Calculated properties

compound & space group & system & theory & remark & result \\
\hline
Ir3LaSi2 & P6/mmm & - & DFT (r2SCAN) & - & formation energy -1.0 eV per atom \\
HfPtScTc & F-43m & - & phonons alone in r²SCAN, at 300 K & - & mean free path of electrons at 300 K 33.6 nm \\
calcium chloride iodide & Pmn21 & - & r²SCAN+rVV10 & - & formation energy -2.3 eV per atom \\
cesium calcium chloride & I4/mcm & - & r²SCAN+rVV10 & - & net magnetic moment 0.0 μB per atom \\
CaH3Pt & Pm-3m & - & DFT (r2SCAN) & - & formation energy -0.6 eV per atom \\
BaIr & P63/mmc & - & r²SCAN+rVV10 & - & net magnetic moment 0.0 μB per atom \\
tetragonal BiOI & P4/nmm & - & r²SCAN+rVV10 & without LO-TO splitting & highest zone-center phonon frequency 448 cm⁻¹ \\
Ge2P2Se6 & Pc & - & r²SCAN+rVV10 & - & volume 25 Å³ per atom \\
PmNbO4 & C2/c & - & DFT (r2SCAN) & - & shear modulus 54 GPa; Young's modulus 142 GPa \\
FeKSe2 & C2/c & - & r²SCAN+rVV10 & - & density-of-states mass of the electrons 4.33 mₑ; electron mass in the lightest direction 2.25 mₑ; electron mass in the heaviest direction 9.23 mₑ; electrons' distance to the next band at their edge 0.13 eV; density-of-states mass of the holes 1.93 mₑ; hole mass in the lightest direction 0.65 mₑ \\
Ni2SnTb & Fm-3m & - & DFT (r2SCAN) & 4f levels left out & calculated band gap 0.0 eV \\
PdTeIBr & P-1 & - & r²SCAN+rVV10 & - & net magnetic moment 0.0 μB per atom \\
Ca2H4Pd & I4/mmm & - & DFT (r2SCAN) & - & formation energy -0.6 eV per atom \\
Cl6Cs2GePb & Pc & - & hybrid DFT (HSE06) & - & calculated least direct gap 2.71 eV \\
Ba2IN & R-3m & - & r²SCAN+rVV10 & - & change of the mean refractive index with pressure 16.73 10⁻³ per GPa; largest stress-optic coefficient 55 per TPa; largest acousto-optic figure of merit for longitudinal sound 24.09 10⁻¹⁵ s³/kg; largest Brillouin figure n⁷p²/ρv 810.3 10⁻⁹ m² s/kg \\
BaPd2Cd3 & P6/mmm & no spin & DFT (r2SCAN) & - & density 8.18 g/cm³; cohesive energy 2.71 eV/atom; states at Fermi level 0.587 per eV per atom \\
BN2Rb3 & R-3c & - & DFT (r2SCAN) & - & density 3.72 g/cm³; energy above competing phases 5 meV/atom; cohesive energy 3.50 eV/atom \\
Ca2CuBe2As3 & P3m1 & temperature: 300 & Boltzmann equation in PET-MAD, on a structure that the potential relaxed and DFT didn't & - & share of the lattice thermal conductivity that is tunnelling between modes at 300 K by the Boltzmann equation in a learned potential 2 %; share of the heat-carrying phonons' scattering that is by four-phonon collisions at 300 K by the Boltzmann equation in a learned potential 8 %; free path beyond which half of the heat is carried at 300 K by the Boltzmann equation in a learned potential 25.4 nm \\
GaLiZn & P3m1 & - & DFT (PBEsol) & - & density 5.11 g/cm³; states at Fermi level 0.33 per eV per atom \\
PdS3Si & Pmma & - & a calculation of effective masses (r²SCAN on HSE06+D3's structure, without spin-orbit coupling) & - & hole mass in the lightest direction 0.52 mₑ; hole mass in the heaviest direction 15.82 mₑ; holes' distance to the next band at their edge 0.69 eV; electrons' least distance to the next band, among the states near their edge 0.73 eV; holes' least distance to the next band, among the states near their edge 0.26 eV; distance from the electrons' edge to the other spin's 0.00 eV \\
BSc3Se6 & P63/m & element: B & a learned potential, harmonic, on a structure that the potential relaxed and DFT didn't & - & lowest optical phonon at Γ (negative if imaginary) by a learned potential 48 cm⁻¹; highest phonon at Γ without the LO shift by a learned potential 738 cm⁻¹; lowest phonon among the waves that double the cell (negative if imaginary) by a learned potential 27 cm⁻¹; most imaginary phonon (negative, or 0 if there is none) by a learned potential 0 cm⁻¹; top of the phonon spectrum by a learned potential 741 cm⁻¹; mean phonon frequency by a learned potential 206 cm⁻¹ \\
SnSr2 & Pnma & - & r²SCAN+rVV10 & - & mean electron effective mass 0.25 electron masses \\
AuNaZn2 & Fm-3m & - & r²SCAN, from the optical spectrum & - & plasma energy of the free electrons 8.14 eV \\
BaLa2S4 & I-42d & - & r²SCAN, of the electrons alone, at long wavelengths & - & birefringence 0.025; refractive index 2.568 \\
platinum(II) iodide & Pnma & - & r²SCAN+rVV10 & - & volume 35 Å³ per atom \\
LaMo2O8Tl & I-4 & - & DFT (r2SCAN) & - & volume 15 Å³ per atom \\
AsNiZn & F-43m & - & DFT (r2SCAN) & - & phonon-limited resistivity at 300 K along the best direction in r2SCAN 18.93 μΩ cm; ratio of the highest to the lowest resistivity by direction in r2SCAN 1; phonon-limited resistivity at 77 K by Ziman's formula 3.52 μΩ cm; rise of the phonon-limited resistivity with temperature at 300 K in r2SCAN 0.35 % per K; Drude lifetime of the electrons at 300 K in r2SCAN 6.5 fs; plasma energy in r2SCAN 6.30 eV \\
WReTe2 & Pm & - & derived from a sum over the Fermi surface (r²SCAN on LDA's structure, without spin-orbit coupling) & - & ratio of the highest to the middle plasma frequency 9.4 \\
HfMgN2 & I41/amd & - & r²SCAN+rVV10 & - & volume 11 Å³ per atom \\
Cl2Se3Si2 & Imm2 & - & r²SCAN+D4 & - & net magnetic moment 0.0 μB per atom \\
HgMnS2 & P-4m2 & - & r²SCAN+rVV10 & - & density-of-states mass of the electrons 0.24 mₑ; electron mass in the lightest direction 0.24 mₑ; electron mass in the heaviest direction 0.26 mₑ; electrons' distance to the next band at their edge 1.68 eV; density-of-states mass of the holes 6.96 mₑ; hole mass in the lightest direction 2.17 mₑ \\
ScSiTe3 & R-3 & - & r²SCAN+D4 & or more & electron mass in the heaviest direction 50 mₑ \\